Calculated properties

[r²SCAN-D4//ωB97X-D3(BJ)] gaseous RhO(acac), acac: acetylacetonate (remark: the singlet is spin-contaminated, so the true gap may be twice this): energy of the singlet relative to the triplet = 22.5 kJ/mol
[PBEsol] wurtzite Al0.75Sc0.25N with B on 8.33% of the cation sites, stress-free, one quasi-random Al32Sc12B4N48 cell, uniform polarization reversal through the layered hexagonal structure (remark: the same calculation in r2SCAN+rVV10 missed its lab check; real films switch at far lower fields): intrinsic coercive field from the path's steepest slope (forward) = 18.1 MV/cm, intrinsic coercive field from the path's steepest slope (backward) = 20.7 MV/cm
[r²SCAN+rVV10] w-Al0.67Sc0.33N:La with La at 16.7% of cation sites, (0001) epitaxial film, +2% biaxial strain, alloy modeled by one Al24Sc16La8N48 SQS (remark: not checked against measurements): lattice constant a = 3.485 Å, lattice constant c = 5.037 Å
[r²SCAN+rVV10] (2×1) oxygen-covered Mo(110) surface (½ ML in threefold sites), (dimethylamino)trimethylsilane adsorbed, 1.12 nm² periodic slab model (remark: not checked against measurements): molecular adsorption energy (negative if bound) = -0.93 eV
[r²SCAN+rVV10] Hf0.5Zr0.5O2:Ga (12.5 cat%) in the monoclinic P21/c phase with compensating V_O on 3.12% of sites, epitaxially strained to the (111) plane of the polar phase at 0% biaxial strain, in its own lowest-energy orientation, single Hf14Zr14Ga4O62 SQS (remark: not checked against measurements; the monoclinic phase is strongly distorted): shortest edge of the pseudocubic cell = 5.064 Å, middle edge of the pseudocubic cell = 5.144 Å, longest edge of the pseudocubic cell = 5.372 Å
[PBEsol on HSE06 geometries] alpha-gallium nitride, B_Ga-V_Ga, charge 0, spin 3/2, about C1 symmetry, nucleus: Ga with 4 N at 1.92 to 2.00 Å, 2.0 Å from the atom with the most spin (remark: the isotropic part lacks core polarization): isotropic ⁶⁹Ga hyperfine coupling a = -28.1 MHz, axial ⁶⁹Ga hyperfine coupling b (A∥ = a + 2b) = 1.05 MHz
[PBE0-D3(BJ)//ωB97X-D3(BJ)] gas-phase ion-pair formation e⁻ + FeCp → Fe⁺ + Cp⁻ + e⁻ (remark: not checked against measurements; a ground state's spin is unsure): thermochemical threshold energy at 0 K = 8.61 eV
[ωB97M-V//ωB97X-D3(BJ)] the gas-phase dissociation Ga(acac)3⁺ → Ga(acac)2⁺ + acac, acac: acetylacetonato (remark: not checked against measurements): dissociation energy at 0 K = 1.24 eV
[r²SCAN+rVV10] a free-standing (101) film of 12 cation layers cut from polar orthorhombic (Pca21) HfO2, polar axis c, with 1 × (OH⁻ added on the positive face and H⁺ added on the negative face) per 36 Å² cell (remark: not checked against measurements): surface stress along the cell's 5.01 Å edge (positive if tensile) = 0.48 N/m, surface stress perpendicular to the cell's 5.01 Å edge (positive if tensile) = 5.68 N/m, magnitude of the shear surface stress along the cell's 5.01 Å edge = 1.51 N/m
[rev-vdW-DF2//r²SCAN+rVV10] hydroxylated α-cristobalite SiO2(101) with 4.9 single silanols per nm², reaction O-SiH(NMe2)2* + H2O + H2O → O-SiH(NMe2)(OH)* + HNMe2 + H2O (co-reactant's ligand exchange; following O-H* + SiH(NMe2)3 → O-SiH(NMe2)2* + HNMe2; the grafted Si is bonded to one O of the surface), 1.63 nm² simulation cell (remark: r2SCAN+rVV10 missed its lab check on barriers): activation barrier (from the adsorbed state) = 0.96 eV, transition-state energy (relative to the separated reactants) = -0.31 eV, reverse barrier (from the adsorbed products) = 0.70 eV, overall barrier (largest rise from any state to a later one, desorption included) = 1.20 eV
[HSE06 on r²SCAN+rVV10 geometries] polar orthorhombic HfO2 with Ce substituting for 6.25% of the cations, (111) film under 0% biaxial strain, one quasirandom Hf30Ce2O64 supercell, lowest of the unconstrained polarization-reversal paths found, 32 f.u. reversed: calculated band gap (at the transition state) = 3.93 eV
[CCSD(T)//PBE0-D3(BJ)] gas-phase reaction Bi(OiPr)3 → Bi(OH)(OiPr)2 + propene (remark: not checked against measurements): reaction enthalpy at 298 K = 61.6 kJ/mol
[LC-ωPBE-D3(BJ)/SMD//B3LYP-D4 with no outer waters] the aqueous equilibrium [Zn(H2O)6]²⁺ + C2H7NO ⇌ [Zn(C2H7NO)(H2O)4]²⁺ + 2 H2O, ligand, in any protonation state: ethanolamine (remark: the same calculation in ωB97M-V/SMD missed its lab check; the method's mean absolute error on like measurements is 8.8 log units): log10 of the binding constant at 25 °C = 8.2
[optB88-vdW//rev-vdW-DF2] HCHO on N/Ti-terminated TiN(100) (remark: the same calculation in rev-vdW-DF2 missed its lab check): adsorption energy (negative if bound) = -1.40 eV, formation energy (against CH4(g), H2O(g) and H2(g)) = 0.86 eV
[HSE06 on r²SCAN geometries] amorphous In-Ga-Zn-O (In:Ga:Zn = 3:1:1), In atom (neighbours O at 2.13, 2.13, 2.16, 2.22, 2.23 and 2.28 Å; nearest metal Zn at 3.03 Å; 5.09 Å from the defect) at an O vacancy (charge +1; the missing O was bonded to 4 In; nearest metals In at 1.9 Å, In at 2.1 Å, In at 2.3 Å, In at 2.8 Å and Zn at 3.8 Å) (remark: not checked against measurements; a learned potential made the glass; the structure isn't a minimum in HSE06; this method's Ga and In couplings were 30 to 70% too small in two measured radicals; the isotropic part lacks core polarization; this form is never the stable one in HSE06): isotropic ¹¹⁵In hyperfine coupling = 63.0 MHz, principal ¹¹⁵In hyperfine value (smallest in size) = 60.4 MHz, principal ¹¹⁵In hyperfine value (middle in size) = 60.4 MHz, principal ¹¹⁵In hyperfine value (largest in size) = 68.3 MHz
[LAK on r²SCAN geometries] 4H-SiC (P63mc) with B on 2.08% of the Si sites (1.0×10²¹ cm⁻³), periodic array of neutral dopants, site beside 4 C (hexagonal), at the undoped r2SCAN lattice, site symmetry 3m, no spin-orbit coupling (remark: not checked against measurements; another form is close in energy, and other methods may prefer it): Fermi level below the valence band edge (undoped host with as many holes in jellium) = 0.165 eV